First-principles data

According to PET-MAD-S 1.6 (machine-learned potential), Nb2Ru3In (P4/mmm) has a VRH shear modulus G of 69.36 GPa, a Young's modulus (Voigt–Reuss–Hill average) of 183.5 GPa, an elastic stiffness c11 of 284.9 GPa, an elastic stiffness c12 of 154.9 GPa, an elastic stiffness c13 of 114.4 GPa and an elastic stiffness c33 of 233.3 GPa.
At the PET-OMat-S (machine-learned potential) level, La2Ti4CoIr3 (Amm2) shows a VRH shear modulus G of 27.75 GPa, a Young's modulus (Voigt–Reuss–Hill average) of 77.37 GPa, a highest Γ-point phonon frequency of the simulation cell of 312.5 cm-1, a mixing enthalpy with respect to I4/mmm LaTi2Ir2 and I4/mmm LaTi2Co2 of 2.722 meV/atom, a ν (Hill average) of 0.394 and a longitudinal wave velocity of the polycrystalline aggregate of 4.123 km s⁻¹.
According to PET-OMat-S (machine-learned potential), Y2NiZnSi2 (Pmm2) has a VRH shear modulus G of 53.25 GPa, a Young's modulus (Voigt–Reuss–Hill average) of 133.8 GPa, a ν (Hill average) of 0.256, a longitudinal wave velocity of the polycrystalline aggregate of 5.578 km s⁻¹, a transverse wave speed c_T in a polycrystalline solid of 3.193 km s⁻¹ and a Debye temperature derived from elastic moduli of 396.0 K.
According to MACE-MPA-0 (machine-learned potential), RuCu3Al4 (P4/mmm) has a VRH shear modulus G of 61.06 GPa, a Young's modulus (Voigt–Reuss–Hill average) of 160.0 GPa, an elastic stiffness c11 of 201.3 GPa, an elastic stiffness c12 of 110.4 GPa, an elastic stiffness c13 of 112.7 GPa and an elastic stiffness c33 of 191.7 GPa.
According to PET-OMat-S (machine-learned potential), HfLiZn (P-6m2) has a VRH shear modulus G of 38.78 GPa, a Young's modulus (Voigt–Reuss–Hill average) of 97.59 GPa, an elastic stiffness c11 of 126.2 GPa, an elastic stiffness c12 of 28.49 GPa, an elastic stiffness c13 of 36.69 GPa and an elastic stiffness c33 of 153.1 GPa.
At the DFT (PBEsol) level, Cd5Hg2S6Se (Imm2) shows a VRH shear modulus G of 16.67 GPa, a Young's modulus (Voigt–Reuss–Hill average) of 45.75 GPa, a ν (Hill average) of 0.372, a longitudinal wave velocity of the polycrystalline aggregate of 3.766 km s⁻¹ and a transverse wave speed c_T in a polycrystalline solid of 1.699 km s⁻¹.
At the PET-OMAD-S (machine-learned potential) level, ordered Ga0.4Al0.6As (C2) shows a VRH shear modulus G of 36.68 GPa, a Young's modulus (Voigt–Reuss–Hill average) of 92.75 GPa, a ν (Hill average) of 0.265, a Vickers hardness (empirical model) of 5.538 GPa, a longitudinal wave velocity of the polycrystalline aggregate of 5.147 km s⁻¹ and a transverse wave speed c_T in a polycrystalline solid of 2.913 km s⁻¹.
According to PET-OMat-S (machine-learned potential), TaNb2W3C3 (P3m1) has a VRH shear modulus G of 121.5 GPa, a Young's modulus (Voigt–Reuss–Hill average) of 314.9 GPa, an elastic stiffness c11 of 438.9 GPa, an elastic stiffness c12 of 137.7 GPa, an elastic stiffness c13 of 178.8 GPa and an elastic stiffness c33 of 453.6 GPa.
At the PET-OMat-S (machine-learned potential) level, TaNb3B3C (Cm) shows a VRH shear modulus G of 160.2 GPa, a Young's modulus (Voigt–Reuss–Hill average) of 402.6 GPa, a highest Γ-point phonon frequency of the simulation cell of 604.4 cm-1, a ν (Hill average) of 0.257, a longitudinal wave velocity of the polycrystalline aggregate of 7.268 km s⁻¹ and a transverse wave speed c_T in a polycrystalline solid of 4.160 km s⁻¹.
According to PET-MAD-S 1.6 (machine-learned potential), ordered Ba2AuAs0.5P0.5 (P2/m) has a VRH shear modulus G of 17.22 GPa, a Young's modulus (Voigt–Reuss–Hill average) of 43.95 GPa, a ν (Hill average) of 0.276, a longitudinal wave velocity of the polycrystalline aggregate of 3.071 km s⁻¹, a transverse wave speed c_T in a polycrystalline solid of 1.708 km s⁻¹ and a Debye temperature derived from elastic moduli of 170.1 K.
According to MACE-MPA-0 (machine-learned potential), ScZrRh2 (P4/mmm) has a VRH shear modulus G of 40.54 GPa, a Young's modulus (Voigt–Reuss–Hill average) of 111.0 GPa, an elastic stiffness c11 of 184.9 GPa, an elastic stiffness c12 of 109.5 GPa, an elastic stiffness c13 of 122.2 GPa and an elastic stiffness c33 of 191.3 GPa.
According to SevenNet-l3i5 (machine-learned potential), Rb2AgAlI6 (Fm-3m) has a VRH shear modulus G of 6.97 GPa, a Young's modulus (Voigt–Reuss–Hill average) of 18.64 GPa, an elastic stiffness c11 of 29.54 GPa, an elastic stiffness c12 of 13.87 GPa, an elastic stiffness c44 of 6.45 GPa and a ν (Hill average) of 0.337.